DFT results

crystal; symmetry; case; method; remark; result
trigonal Al2Ti4CN; P-3m1, no. 164; -; r²SCAN; -; density of states within about 0.4 eV of the Fermi level 0.403 states/eV per atom
orthorhombic ordered Ta0.5Nb0.5N; Imm2, no. 44; -; LDA; -; density of states within about 0.4 eV of the Fermi level 0.098 states/eV per atom
trigonal TiZrS3Se; P3m1, no. 156; As incorporated on the S sublattice (site 2 of 3), sublattice concentration 1/12; r2SCAN+D3(BJ); -; density of states within about 0.4 eV of the Fermi level 0.248 states/eV per atom
Ge2SiC; P3m1; -; SCAN; -; density of states within about 0.4 eV of the Fermi level 0.133 states/eV per atom
monoclinic MoWTaP3; Cm, no. 8; -; PBE; -; density of states within about 0.4 eV of the Fermi level 0.443 states/eV per atom
rhombohedral BiPbAg2Ca4; R-3m, no. 166; Pd incorporated on the Ag sublattice, sublattice concentration 1/8; PBE; doubtful; density of states within about 0.4 eV of the Fermi level 0.362 states/eV per atom
NiCuAl; Imm2; -; PBE; -; density of states within about 0.4 eV of the Fermi level 0.422 states/eV per atom
ilmenite FeTiO3; -; Mn incorporated on the Ti sublattice, x_Mn = 25%; r²SCAN; -; "density of states within about 0.4 eV of the Fermi level 0.300 states/eV per atom; spin polarisation near the Fermi level -82.25 %; net spin moment of the cell 19 μB; largest spin moment on one atom 3.768 μB"
hexagonal VNbTaN3; P-6, no. 174; S incorporated on the N sublattice, x_S = 16.7%; PBEsol; -; density of states within about 0.4 eV of the Fermi level 0.400 states/eV per atom
trigonal In3Pd2; P-3m1, no. 164; -; PBE; doubtful; density of states within about 0.4 eV of the Fermi level 0.343 states/eV per atom
Ta3Nb2; C2/m; Pb substituting for Ta (site 2 of 2), 1 in 15; SCAN; -; density of states within about 0.4 eV of the Fermi level 1.038 states/eV per atom
Co2NiSi6; P-3m1; -; revPBE; -; density of states within about 0.4 eV of the Fermi level 0.238 states/eV per atom
cubic In2AgNa3; Fd-3m, no. 227; -; r2SCAN+D4; -; density of states within about 0.4 eV of the Fermi level 0.330 states/eV per atom
Nb3Sb; Pm-3n; neutral Sb vacancy, 32-atom cell; PBEsol; -; density of states within about 0.4 eV of the Fermi level 0.963 states/eV per atom
tetragonal Pd2BaP2; P4/mmm, no. 123; La incorporated on the Ba sublattice, x_La = 12.5%; WC; -; density of states within about 0.4 eV of the Fermi level 0.351 states/eV per atom
monoclinic ordered Si3.5Ge0.5C3; Cm, no. 8; Al incorporated on the Si sublattice (site 2 of 7), x_Al = 14.3%; r2SCAN+rVV10; doubtful; density of states within about 0.4 eV of the Fermi level 0.102 states/eV per atom
hexagonal VMoSe4; P-6m2, no. 187; Cr incorporated on the Mo sublattice, sublattice concentration 1/4; r2SCAN+rVV10; -; "density of states within about 0.4 eV of the Fermi level 0.167 states/eV per atom; spin polarisation near the Fermi level -25.58 %; net spin moment of the cell 3.932 μB; largest spin moment on one atom 1.085 μB"
(10-10) hcp Cd surface; P63/mmc, no. 194; 7.6 Å thick; RPBE+D3; -; density of states within about 0.4 eV of the Fermi level 0.372 states/eV per atom
tetragonal SiAl7; P4/mmm, no. 123; neutral Al on the Si site, 32-atom supercell; PBE; -; density of states within about 0.4 eV of the Fermi level 0.368 states/eV per atom
trigonal Hf3CN2; P-3m1, no. 164; biaxial ε∥ = +0.8% in (0001) ∥ {111}_cubic; r²SCAN; -; density of states within about 0.4 eV of the Fermi level 0.257 states/eV per atom
monoclinic ordered TiGe0.5Si1.5; C2, no. 5; As incorporated on the Si sublattice (next to 5 Si and 5 Ti), x_As = 16.7%; r²SCAN; -; density of states within about 0.4 eV of the Fermi level 0.301 states/eV per atom
monoclinic AlGaInBSb4; Cm, no. 8; Si incorporated on the Ga sublattice, sublattice concentration 1/4; PBE; -; density of states within about 0.4 eV of the Fermi level 0.152 states/eV per atom
Ti2WMoSi4; Pmm2; Sb substituting for Si (next to 2 Mo, 6 Si, 3 Ti and 1 W), 12.5% Sb; r²SCAN; -; density of states within about 0.4 eV of the Fermi level 0.486 states/eV per atom
PdNiGe; P4/nmm; neutral Ni-on-Pd antisite, 24-atom cell; PW91; -; density of states within about 0.4 eV of the Fermi level 0.225 states/eV per atom
hexagonal MoTiN2; P-6m2, no. 187; neutral missing Mo atom, 36-atom supercell; LDA; -; density of states within about 0.4 eV of the Fermi level 0.444 states/eV per atom
cubic ordered Sn0.125Ge0.875; P-43m, no. 215; neutral missing Ge atom (next to 4 Ge), 32-atom supercell; RPBE; -; density of states within about 0.4 eV of the Fermi level 0.244 states/eV per atom
trigonal ordered Si0.5Ge0.375Sn0.125; P3m1, no. 156; -; PBEsol; -; density of states within about 0.4 eV of the Fermi level 0.111 states/eV per atom
trigonal NiCoTe2; P-3m1, no. 164; Sb incorporated on the Te sublattice, x_Sb = 8.33%; PBE; -; density of states within about 0.4 eV of the Fermi level 0.801 states/eV per atom
tetragonal Ti2ZrHfN4; I4/mmm, no. 139; Pb incorporated on the Hf sublattice, sublattice concentration 1/4; PBE; -; density of states within about 0.4 eV of the Fermi level 0.395 states/eV per atom
cubic ordered Ta3Sn0.5Si0.5; Pm-3, no. 200; -; r²SCAN; -; density of states within about 0.4 eV of the Fermi level 0.915 states/eV per atom
IrPdGe; P31m; Si substituting for Ge (next to 3 Ir and 6 Pd), 1 in 9; PBE; -; density of states within about 0.4 eV of the Fermi level 0.673 states/eV per atom
SrTiTe3; P63/mmc; -; PBE; -; density of states within about 0.4 eV of the Fermi level 0.516 states/eV per atom